Computed values

Crystal; Space group; Case; Method; Remark; Result
interstitial O in amorphous In-Zn oxide (In:Zn = 2:1); -; at a site where it rests at charge 0 as a peroxide ion, with O bonded to In at 2.26 Å, In at 2.31 Å, In at 2.34 Å, and O bonded to In at 2.22 Å, In at 2.33 Å, Zn at 2.47 Å; HSE06 (relaxed in HSE06); "a learned potential made the glass; not checked against measurements, and a related check on crystals missed; the RPA puts such levels lower in energy; one site in one model"; transition level below conduction band (0/-2) 0.67 eV
β-silicon nitride; P6_3/m, no. 176; pair made of a substitutional phosphorus impurity at the silicon site and a nitrogen vacancy (PSi–VN), charge +1, spin 1/2, on the N site with 3 Si at a mean 1.74 Å, about C1 symmetry, nucleus: Si with 3 N at 1.73 to 1.75 Å, 2.96 Å from the atom with the most spin; DD-PBE0 on HSE06 geometries; "this charge is never the stable one; the isotropic part lacks core polarization"; "isotropic ²⁹Si hyperfine coupling a -241 MHz; axial ²⁹Si hyperfine coupling b (A∥ = a + 2b) -19.7 MHz"
w-aluminum nitride; -; aluminum vacancy (VAl), charge -3, atom: Al with 4 N at 1.78 to 1.92 Å, 3.1 Å from the defect; r²SCAN; -; "Bader charge of Al (ground state) 2.40 e; change in the Bader charge of Al (from the perfect crystal) 0.00 e"
a free-standing (101) film of 5 cation layers cut from tetragonal (P42/nmc) HfO2; -; indexed on a 3.6 × 3.6 × 5.2 Å cell, with 1 HF taken up on each face per 45 Å² cell; r2SCAN+rVV10; "not checked against measurements; rough"; energy of a triplet state above the singlet 5.4 eV
amorphous Ti35Si22N43; -; without spin; RPBE on rescaled r2SCAN cells; "not checked against measurements; a learned potential made the glass"; density 3.87 g/cm³
first intermediate in the aqueous cleavage of the Si-O bond of SiH3-OH by HF2⁻; -; "3 further explicit waters, etchant at 1 mol/L, associative path; at this point: adduct"; ωB97M-V/SMD//B3LYP-D4; -; "Si-O Wiberg bond order (bond to the leaving group) 0.43; intrinsic atomic orbital charge on the central Si 1.06 e; intrinsic atomic orbital charge on the leaving O -0.80 e; Si-F Wiberg bond order (new bond) 0.43"
loss of one H atom from adsorbed CH2CHCH2 to the Cu(111) surface, leaving CH2CCH2* and H*; -; -; harmonic transition-state theory on rev-vdW-DF2; this method missed its lab check on barriers; "log10 of the forward rate constant in s⁻¹ (200 °C) -1.8; log10 of the forward rate constant in s⁻¹ (300 °C) 0.9; log10 of the forward rate constant in s⁻¹ (400 °C) 2.7; log10 of the backward rate constant in s⁻¹ (300 °C, per site at unit coverages) 8.3"
an O vacancy near the interface of amorphous Al2O3 on amorphous In3GaZn2O8; -; 4.2 Å into the amorphous Al2O3 from interface 2, at a site bonded to 3 Al; r²SCAN; "one site in one model; not converged with the cell's size; an unsure charge correction; a lower structure may be missing; the same calculation in HSE06 missed its lab check"; effective correlation energy U (charge +1) -0.85 eV
clean (001) surface of C54-type TiSi2; -; "MoCl5 adsorbed on a full inhibitor layer of acetic acid (bound by AcOH → C2H3O2* + H*; 3.2 per nm²), slab cell with a surface area of 1.57 nm²"; r2SCAN+rVV10; "not checked against measurements; includes a rearrangement of the surface; the slab has a lower form"; molecular adsorption energy (negative if bound) -1.81 eV
one Al atom on free-standing monolayer 1H-TaS2 with two S vacancies, one in each face and as close as they can be; -; -; RPBE on rev-vdW-DF2 geometries; the same calculation in r2SCAN+rVV10 missed its lab check; "binding energy (at its deepest site, against the free atom, positive if bound) 3.21 eV; energy relative to the free atom (at the transition state for passing through) -1.31 eV; energy relative to an adatom on the pristine sheet (at its deepest site) -0.30 eV; energy relative to an adatom on the pristine sheet (at the transition state for passing through) 1.60 eV"
gaseous SiFCl2; -; name: dichlorofluorosilyl radical; binary-encounter-Bethe (BEB) theory on Hartree-Fock orbitals with an ωB97M-V threshold; not checked against measurements; "total electron-impact ionization cross section at 70 eV 9.23 Å²; total electron-impact ionization cross section at 100 eV 9.05 Å²; total electron-impact ionization cross section at 200 eV 7.25 Å²; total electron-impact ionization cross section at 500 eV 4.29 Å²; total electron-impact ionization cross section at 1000 eV 2.61 Å²"
antipolar orthorhombic (Pbca) Hf0.5Zr0.5O2 with Gd on 6.25% of the cation sites and compensating vacancies on 1.56% of the O sites; -; clamped to the polar phase's (001) plane at -1% biaxial strain, in its own lowest orientation, one quasi-random Hf15Zr15Gd2O63 cell; GGA-PBEsol; not checked against measurements; energy relative to the polar Pca21 film -14.1 meV per formula unit
β-phase Ga2O3 (010) facet with a hydroxyl layer of 5.8 terminally bound and 5.8 bridge-bonded OH per nm²; -; "O atom (in ClMoO2; bonded to Mo) of the adsorbed product of the step O-H* + MoO2Cl2 → O-MoO2Cl* + HCl, surface coverage 0.73 nm⁻²"; PBEsol ΔSCF on r2SCAN+rVV10 geometries; "not checked against measurements; the product may have lower forms"; core-level O 1s binding-energy shift (relative to O bonded to Mo in gaseous MoO2Cl2) -2.34 eV
Ag(100) + 6.0 Cl/nm² (adsorbed on the bare surface); -; A = 1.33 nm² per surface cell; r2SCAN+rVV10; -; "mean Bader charge (added Cl bonded to 4 Ag) -0.52 e; mean Cl-Ag bond length (added Cl bonded to 4 Ag) 2.687 Å"
substitutional W at the S site in a freestanding 2H-WS2 monolayer under a tensile biaxial strain of 2%; -; -; r2SCAN+rVV10; -; most stable charge with Fermi level in mid gap 0.00 e
tungsten disilicide; I4/mmm, no. 139; one B atom captured by the Si monovacancy, B uptake from B2H6 with H2 evolution, at a site bordered by 5 Si and 5 W, counting the cost of creating the vacancy by moving one Si to its elemental phase; r2SCAN+rVV10 on rescaled r2SCAN geometries; "not checked against measurements; vacancy energies converge slowly with the cell's size in this crystal"; "solution energy (without zero-point energy) 1.51 eV; solution energy (with zero-point energy from r2SCAN) 1.13 eV"
gas-phase reaction InCl2(dmae) → InCl2 + dmae; -; dmae: 2-dimethylaminoethoxo; PBE0-D3(BJ); not checked against measurements; "bond dissociation enthalpy at 298 K 357.7 kJ/mol; reaction entropy at 298 K and 1 bar 205 J/(mol K)"
loss of one H atom from adsorbed CH2C(C)NCHC to the Ni(111) surface, leaving CHC(C)NCHC* and H*; -; -; harmonic transition-state theory on RPBE//rev-vdW-DF2; -; "log10 of the forward rate constant in s⁻¹ (200 °C) 6.5; log10 of the forward rate constant in s⁻¹ (300 °C) 7.7; log10 of the forward rate constant in s⁻¹ (400 °C) 8.6; log10 of the backward rate constant in s⁻¹ (300 °C, per site at unit coverages) 8.4"
amorphous oxide of In and Ga in the atomic ratio 1:1; -; "Ga atom (neighbours O at 1.86, 1.93, 1.93, 1.94 and 2.01 Å; nearest metal In at 2.98 Å), quenched structure 2, no defects"; LAK ΔSCF on r2SCAN geometries; "not checked against measurements; a learned potential made the glass"; core-level Ga 2p binding-energy shift (relative to its element's mean in the defect-free film) -0.34 eV
reaction MoH(Cp)* → MoH* + (Cp)* on Mo/N-terminated β-Mo2N(001); -; -; rev-vdW-DF2; "this method missed its lab check; only an estimate, as no saddle converged"; activation barrier from the adsorbed reactant 1.53 eV
amorphous InGaZnO4; -; "H atom (neighbours Ga at 1.61 Å (which has 3 O), Zn at 1.83 Å (3 O); nearest O at 2.61 and 2.66 Å) at an O vacancy holding one H (charge +1; as H on metal; the missing O was bonded to 2 Ga and 2 Zn; nearest metals Zn at 1.7 Å, Ga at 1.7 Å, Ga at 2.3 Å, Zn at 2.6 Å and Zn at 3.6 Å)"; HSE06 on r2SCAN geometries; "such values missed their lab check, which had only other elements; a learned potential made the glass"; "quadrupole coupling C_Q of ²H 0.078 MHz; field-gradient asymmetry η 0.22"
tungsten diselenide; P6_3/mmc, no. 194; 2H structure, tensile strain applied along [0001], other strain components free to relax; optB88-vdW; -; "true tensile stress (at 1% tensile strain) 0.42 GPa; true tensile stress (at 2.5% tensile strain) 0.88 GPa; true tensile stress (at 5% tensile strain) 1.41 GPa; true tensile stress (at 7.5% tensile strain) 1.67 GPa; true tensile stress (at 8.8% tensile strain) 1.73 GPa; true tensile stress (at 10% tensile strain) 1.76 GPa"
polar orthorhombic (Pca21) Hf0.5Zr0.5O2 with Y on 6.25% of the cation sites and compensating vacancies on 1.56% of the O sites; -; (001) film at -3% biaxial strain, one quasi-random Hf15Zr15Y2O63 cell; GGA-PBEsol; not checked against measurements; "mean static permittivity (at fixed strain) 22.5; static permittivity normal to the film (at fixed strain) 25.3; mean optical permittivity 5.27; static permittivity along the long axis a (at fixed strain) 19.1; static permittivity along b (at fixed strain) 22.9; static permittivity along the polar axis c (at fixed strain) 25.3"
bare Ru(0001) surface; -; "reaction AlCl3 → AlCl2* + Cl* at a full inhibitor layer of (dimethylamino)trimethylsilane (bound by SiMe3(NMe2) → SiC5H14N* + ½ H2; 1.9 per nm²), less one molecule per cell,, slab cell with a surface area of 1.57 nm²"; rev-vdW-DF2//r2SCAN+rVV10; "not checked against measurements; an unconfirmed saddle"; "transition-state energy (relative to the separated reactants) -2.54 eV; activation barrier (from the adsorbed state) 0.06 eV; shift of the transition-state energy by the inhibitor (inhibited less uninhibited surface, each at its best site) -0.28 eV"